First-principles data

Formula; Theory; Remark; Result
one N2 molecule on free-standing graphene with a 10-atom vacancy cluster (two fused rings) edged by 8 C-H groups (one H per rim carbon); transition-state theory on r²SCAN+rVV10; "not checked against measurements; rough, by a factor of ten or more; no tunnelling"; "log10(rate/s⁻¹) for single-pore barrier crossing from the gas (p = 1 bar, T = 25 °C) 1.6; log10 of the frequency factor in s⁻¹ for passage through a single pore from the gas at 1 bar, 25 °C 5.6; log10(rate/s⁻¹) for single-pore barrier crossing from the gas (p = 1 bar, T = 400 °C) 4.4; log10 of the frequency factor in s⁻¹ for passage through a single pore from the gas at 1 bar, 400 °C 6.2"
one Cl2 molecule on free-standing monolayer h-BN with a four-atom hole (one N and its three neighbours) whose 6 rim atoms are replaced by O; transition-state theory on RPBE-D3(0) on r²SCAN+rVV10 geometries; "not checked against measurements; rough, by a factor of ten or more; no tunnelling"; "log10(rate/s⁻¹) for single-pore barrier crossing from the gas (p = 1 bar, T = 25 °C) -28.5; log10(rate/s⁻¹) for single-pore barrier crossing from the gas (p = 1 bar, T = 400 °C) -10.0"